Crystal & Symmetry & Case & Method & Remark & Calculated smallest direct gap [eV] & observed \\
\hline
(11-20) ordered Hg0.5Zn0.5Te surface & P3m1 & 8.9-Å-thick slab & GGA-PBEsol & - & 1.300 & - \\
Cd4ZnS3Se2 & Imm2 & - & r²SCAN & - & 1.278 & - \\
Sb4SeTe5 & C2/m & sheet, 2 layers & HSE06@PBE & - & 0.606 & - \\
ordered WS0.5SeTe0.5 & Cm & - & HSE06@PBE & - & 1.639 & - \\
(010) Na2CdCl4 surface & Pbam & 17.7-Å-thick slab & GGA-PBE & - & 4.001 & - \\
(110) CaSO4 surface & F-43m & 6.0-Å-thick slab & GGA-PBEsol & - & 5.266 & - \\
monoclinic InGaO3 & C2/m & (100) surface, 6.5 Å film & HSE06@PBE & doubtful: differences from other cells or methods may come from unequal k-meshes, smearings or other settings & 3.392 & bulk InGaO3 (β-Ga2O3 type, C2/m): band gap = 3.3 eV (approximate) \\
ScTaO4 & C2/m & (001) surface, 19.5 Å film & GGA-PBEsol & - & 3.650 & - \\
CoIrCl6 & C2 & sheet, 2 layers & rev-vdW-DF2 & - & 0.907 & - \\
orthorhombic ZnSb & Pbca & (010) surface, 3.8 Å film & WC & - & 1.433 & - \\
KCNS & Pbcm & - & HSE06@PBE & - & 5.369 & - \\
C & Fd-3m & - & GLLB-SC & - & 7.031 & smallest direct gap = 7.3 eV (diamond, Γ25'v to Γ15c) \\